the study of a defect (r²SCAN+rVV10, against HSE06's band edges) run on BaBi2O4 in C2/m, interstitial O finished: defect's formation energy in mid-gap, under the growth that favours it = 1.32 eV, interstitial's formation energy in mid-gap, from its element = 0.18 eV
the study of a defect (r²SCAN, against HSE06's band edges) run on monoclinic Y4C7 in P21/c, monoclinic, Na(i) defect finished: defect's formation energy in mid-gap, under the growth that favours it = 2.22 eV, interstitial's formation energy in mid-gap, from its element = 2.22 eV
the study of a defect (r²SCAN+rVV10, against HSE06's band edges, with one trapped carrier's self-interaction removed) run on NiAs-type magnesium telluride, Ag(Mg) defect finished: defect's formation energy in mid-gap, under the growth that favours it = 0.41 eV
the study of a defect (r²SCAN, against HSE06's band edges) run on tetragonal cadmium diphosphide, Pd(i) defect finished: defect's formation energy in mid-gap, under the growth that favours it = 1.60 eV, interstitial's formation energy in mid-gap, from its element = 0.65 eV